HSE06 + spin-orbit coupling run on Sr2P4O12·6H2O (space group P-1), holes (remark: The holes are so heavy that they may hop rather than move in bands, which the calculation assumes) finished: thermopower at 300 K for a doping level of 1e+18 cm⁻³ = 708 μV K⁻¹, thermopower at 300 K for a doping level of 1e+19 cm⁻³ = 509 μV K⁻¹, thermopower at 300 K for a doping level of 1e+20 cm⁻³ = 312 μV K⁻¹, thermopower at 300 K for a doping level of 1e+21 cm⁻³ = 125 μV K⁻¹
r2SCAN + spin-orbit coupling run on willemite-type zinc germanate, conduction electrons finished: thermopower at 300 K for a doping level of 1e+18 cm⁻³ = -341 μV K⁻¹, thermopower at 300 K for a doping level of 1e+19 cm⁻³ = -158 μV K⁻¹, thermopower at 300 K for a doping level of 1e+20 cm⁻³ = -44 μV K⁻¹
HSE06 + spin-orbit coupling run on SrGeTeO6 (space group P312), holes in the valence band (remark: The holes are so heavy that they may hop rather than move in bands, which the calculation assumes) finished: thermopower at 300 K for a doping level of 1e+18 cm⁻³ = 822 μV K⁻¹, thermopower at 300 K for a doping level of 1e+19 cm⁻³ = 623 μV K⁻¹, thermopower at 300 K for a doping level of 1e+20 cm⁻³ = 425 μV K⁻¹, thermopower at 300 K for a doping level of 1e+21 cm⁻³ = 227 μV K⁻¹
HSE06 + spin-orbit coupling run on Mg3Cu2Zn2P4 (space group P-3m1), holes in the valence band finished: thermopower at 300 K for a doping level of 1e+18 cm⁻³ = 77 μV K⁻¹, thermopower at 300 K for a doping level of 1e+19 cm⁻³ = 246 μV K⁻¹, thermopower at 300 K for a doping level of 1e+20 cm⁻³ = 104 μV K⁻¹